Computed values

Formula	Case	Theory	Remark	Result
O_3≡Si• defect near the SiO₂/Si(001) interface (model 2)	2.6 Å into the amorphous SiO2 from interface 1, total charge 0, reaction: Si• + H2 → Si-H + H	RPBE	one path at one site in one model; the products have a lower arrangement; the same calculation in HSE06 missed its lab check	reverse barrier 0.14 eV
α-cristobalite SiO2(101) with 4.9 single silanols per nm²	etch step (*O)3Ti(OH) + HF(g) + H2O(g) → (*O)3TiF + H2O(g) + H2O(g) (HF replacing OH, with H2O as the proton's relay; Ti in place of the reacting Si atom), 1.63 nm² cell	HSE06-D3(BJ)//r²SCAN+rVV10 with a CCSD(T) cluster correction	r2SCAN+rVV10 missed its lab check on barriers; a barrierless path may exist; a higher saddle may lie on the way; the saddle covers only a later part of the step; the saddle covers only part of the step	reverse barrier (from the adsorbed products) 0.18 eV
near-interface Si dangling bond (back bonds: 2 Si, 1 O) in a HfO₂/SiO₂/Si(001) stack	0.5 Å into the Si from interface 4, the lower (001) face of Si against SiO2, total charge +1, reaction: Si-H → bare Si + H in a nearby bond	r²SCAN	one path at one site in one model; the same calculation in HSE06 missed its lab check	reverse barrier 0.87 eV
fluorinated rutile GeO2(110), with 5.6 terminal F and 5.6 bridging F per nm²	etch step *GeF2 + HF(g) → *GeF2-F + H (on 1 O) (HF splitting its H-F bond), at a site with one Ge that starts bonded to O at 1.84, O at 1.84, O at 1.86, O at 1.86, F at 1.92 and F at 1.92 Å, 1.07 nm² cell	rev-vdW-DF2//r²SCAN+rVV10	not checked against measurements; other bonds change too; sensitive to the slab's thickness; the product isn't quite the equation's	reverse barrier 0.31 eV
an O vacancy near the interface of amorphous SiO2 on amorphous InGaZnO4	2.2 Å into the amorphous InGaZnO4 from interface 2, total charge 0, reaction: the O vacancy + H2 → 2 H on its cations	RPBE	one path at one site in one model; an end point may not be fully relaxed; the products have a lower arrangement; not checked against measurements	reverse barrier 1.07 eV; reaction energy (final less initial state) -0.02 eV
Si(111), with one H on each top Si atom	etch step (*Si)GeBr3 + H(g) → *Si• + GeHBr3(g) (H• breaking the last Ge-Si back bond, from the Ge side), 1.15 nm² cell	HSE06-D3(BJ)//r²SCAN+rVV10 with a ωB97M-V cluster correction	r2SCAN+rVV10 missed its lab check on barriers; its electronic state is in doubt; semilocal DFT tends to lower or remove radicals' barriers; the saddle covers only a later part of the step; the saddle covers only part of the step	reverse barrier (from the adsorbed products) 0.95 eV
an O vacancy near the interface of monoclinic HfO2(001) on amorphous SiO2	6.0 Å into the amorphous SiO2 from interface 1, total charge 0, reaction: Si-Si + H2 → Si-H + H-Si	RPBE	one path at one site in one model; an end point may not be fully relaxed; not checked against measurements	reverse barrier 2.39 eV
regular O atom near the interface of amorphous Al₂O₃ on bixbyite In₂O₃(001)	1.9 Å into the amorphous Al2O3 from interface 1, total charge +1, reaction: O-H → H on another O, sought towards the channel's middle	r²SCAN	one path at one site in one model; the products have a lower arrangement; not checked against measurements	reverse barrier 0.47 eV
near-interface Ga dangling bond backed by three N, SiO₂ on the polar faces of Al₀.₂₅Ga₀.₇₅N	0.6 Å into the Al0.25Ga0.75N from interface 1, the metal face, (0001), of Al0.25Ga0.75N against SiO2, total charge +1, reaction: Ga-H + H on an anion → bare Ga + H2	HSE	one path at one site in one model; not checked against measurements	reverse barrier 0.11 eV
fluorinated α-Al2O3(0001), with 15.3 F per nm²	ligand transfer F* + CCl4 → Cl* + CFCl3, which hands Cl to a top Al atom (originally bonded to 3 O and 3 F), 1.37 nm² cell	rev-vdW-DF2//r²SCAN+rVV10	r2SCAN+rVV10 missed its lab check on barriers; a lower path may exist; a surface atom is also pulled from its site; its electronic state is in doubt	reverse barrier (from an intermediate) 0.38 eV
O vacancy near the amorphous HfO₂/amorphous In₃GaZn₂O₈ interface	0.0 Å into the amorphous HfO2 from interface 2, total charge +2, reaction: H in the O vacancy + H on a nearby anion → the vacancy + H2	HSE	one path at one site in one model; not checked against measurements	reverse barrier 0.13 eV
regular Si-Si bond near the interface of SiO2 on relaxed Si0.25Ge0.75(001)	0.7 Å into the Si0.25Ge0.75 from interface 2, total charge +1, reaction: Si-H-Si → Si-Si + H on a nearby anion	HISS	one path at one site in one model; the products have a lower arrangement; not checked against measurements	reverse barrier 1.60 eV; reaction energy (final less initial state) 0.52 eV